compound  space group  theory  remark  result
Rb2CaNpO6  Fm-3m, cubic  r²SCAN  -  dNN(Np–O) 1.99 Å; dNN(Ca–O) 2.34 Å; dNN(Rb–O) 3.07 Å
YNi2Al  P63/mmc, hexagonal  r²SCAN  metallic, and in good metals electrons carry most of the heat  κe (Wiedemann–Franz, 300 K) 52 W/(m K); bulk modulus divided by modulus of rigidity 2.10; speed of longitudinal sound waves 5.23 km/s; vt 2.82 km/s; Debye sound velocity vD 3.15 km/s; Debye temperature TD 368 K; κ_min 0.93 W/(m K)
Ca2NiZn  Amm2, orthorhombic  r²SCAN  -  imaginary part of the dielectric constant due to interband transitions at 0.5 eV 46; imaginary part of the dielectric constant due to interband transitions at 0.75 eV 40; imaginary part of the dielectric constant due to interband transitions at 1 eV 24; imaginary part of the dielectric constant due to interband transitions at 1.25 eV 21; imaginary part of the dielectric constant due to interband transitions at 1.5 eV 16; imaginary part of the dielectric constant due to interband transitions at 2 eV 14
Ca2GeTe4  Pnma, orthorhombic  r2SCAN+rVV10  -  average volume of calcium atoms by Bader partitioning 15.0 Å^3; average volume of germanium atoms by Bader partitioning 20.4 Å^3; average volume of tellurium atoms by Bader partitioning 49.7 Å^3
K2Ca2AsP  P4mm, tetragonal  r2SCAN+rVV10  -  ΔE(VB1–VB2) 0.01 eV
Ag2PdCr2S6  C2/m, monoclinic  r²SCAN  -  effective mass mn* for electrons 12° away from the c axis 0.97 m_0; mn* at 12° to the bc-plane normal 1.3 m_0; electron effective mass along the b axis 3.0 m_0
WCo3Al2  P4/mmm, tetragonal  r²SCAN  -  net magnetization 0.00 μB per atom
Li3V(PO4)2  P-1, triclinic  HSE  -  maximum absolute local magnetic moment on V (atomic-sphere integration) 1.55 μ_B
V4CrRu3  Pmmm, orthorhombic  r²SCAN  -  3d orbital population per V atom (occupied states) 3.8; centroid of the occupied V 3d PDOS (EF = 0) -2.56 eV; 3d orbital population per Cr atom (occupied states) 5.2; centroid of the occupied Cr 3d PDOS (EF = 0) -2.12 eV; 4d orbital population per Ru atom (occupied states) 7.3; centroid of the occupied Ru 4d PDOS (EF = 0) -3.56 eV
In2GaAlTe4  C2, monoclinic  r2SCAN+rVV10 shifted to the HSE06 gap  -  n(0) 3.75; optical dielectric constant 14.1; refractive index at a wavelength of 589 nm 3.89; long-wavelength refractive-index anisotropy 1.061; birefringence Δn at 589 nm 0.448; direct absorption onset at α = 1 μm⁻¹ 0.95 eV
BaPt4Ga2  P42/mnm, tetragonal  r²SCAN  -  avg. Bader charge (Ba) 1.25 e; avg. Bader charge (Pt) -0.62 e; avg. Bader charge (Ga) 0.62 e
KZrVF7  Pnna  r2SCAN+U  -  electron band mass 16.00 m_0